{"formula": "C4Si3W", "sg": "P3m1, trigonal", "case": "+2.25% (0001) biaxial strain", "xc": "DFT-r2SCAN", "density of electronic states g(E) within roughly 0.4 eV on either side of the Fermi level [states/eV per atom]": 0.176, "average of the two in-plane principal stresses (tension taken as positive) [GPa]": 10.98}
{"formula": "TiMn2", "sg": "P63/mmc", "xc": "revTPSS", "density of electronic states g(E) within roughly 0.4 eV on either side of the Fermi level [states/eV per atom]": 1.263}
{"formula": "Ge7Hf6Sn", "sg": "C2/m, monoclinic", "xc": "vdW-DF-C09", "density of electronic states g(E) within roughly 0.4 eV on either side of the Fermi level [states/eV per atom]": 0.553}
{"formula": "FeNi2Pt", "sg": "Pmm2, orthorhombic", "xc": "DFT-PBE", "density of electronic states g(E) within roughly 0.4 eV on either side of the Fermi level [states/eV per atom]": 0.894, "spin polarization near the Fermi level [%]": -53.60, "largest single-site spin moment (m_max) [Bohr magnetons]": 3.013}
{"formula": "elemental iron", "sg": "Im-3m, cubic", "case": "AFM, alternating (110) planes", "xc": "DFT (LDA)", "remark": "doubtful: the cells may differ in a second way, such as a distortion that only some of them made, so their differences needn't come from the stated change", "density of electronic states g(E) within roughly 0.4 eV on either side of the Fermi level [states/eV per atom]": 1.589, "largest single-site spin moment (m_max) [Bohr magnetons]": 0.000, "relative energy vs. the run started from ferromagnetic order [meV per Fe atom]": -100.2, "expt.": "Fe (Im-3m): ordered moment 2.2 μB (for Fe, polarized neutron diffraction)"}
{"formula": "SrInGe", "sg": "Pnma", "xc": "DFT-PBE", "density of electronic states g(E) within roughly 0.4 eV on either side of the Fermi level [states/eV per atom]": 0.350}
{"formula": "NbO4V", "sg": "Cmmm, orthorhombic", "xc": "DFT-PBEsol", "remark": "not the ground state; doubtful", "density of electronic states g(E) within roughly 0.4 eV on either side of the Fermi level [states/eV per atom]": 0.667}
{"formula": "NbVWS8", "sg": "Cm", "xc": "DFT-PBEsol", "density of electronic states g(E) within roughly 0.4 eV on either side of the Fermi level [states/eV per atom]": 0.294}
{"formula": "Zr2Ni2ZnGe", "sg": "Amm2", "xc": "DFT-PBEsol", "density of electronic states g(E) within roughly 0.4 eV on either side of the Fermi level [states/eV per atom]": 1.024, "largest single-site spin moment (m_max) [Bohr magnetons]": 0.000}
{"formula": "Hf3Ti2Ga3", "sg": "P63/mcm", "case": "+0.8% biaxial strain in the (0001) plane", "xc": "DFT-r2SCAN", "remark": "doubtful", "density of electronic states g(E) within roughly 0.4 eV on either side of the Fermi level [states/eV per atom]": 0.655, "spin polarization near the Fermi level [%]": -9.63}
{"formula": "Co5Ge3Ni3Si", "sg": "P3m1, trigonal", "xc": "DFT-PBEsol", "density of electronic states g(E) within roughly 0.4 eV on either side of the Fermi level [states/eV per atom]": 0.837, "spin polarization near the Fermi level [%]": -9.70, "largest single-site spin moment (m_max) [Bohr magnetons]": 0.416}
{"formula": "Si2CGe", "sg": "P3m1", "xc": "RPBE", "density of electronic states g(E) within roughly 0.4 eV on either side of the Fermi level [states/eV per atom]": 0.171}